DFT results

When an In atom (bonded to 5 O; 3.29 Å from the defect) at interstitial H (charge +1; as a hydroxyl; nearest metals Zn at 2.6 Å, Ga at 2.7 Å, In at 2.7 Å, Zn at 2.7 Å and Zn at 2.8 Å) in amorphous InGaZnO4 quenched at 270 K/ps is calculated with r2SCAN (remark: such values missed their lab check, which had only other elements; a learned potential made the glass), the quadrupole coupling C_Q of ¹¹⁵In is -176 MHz and the field-gradient asymmetry η is 0.64.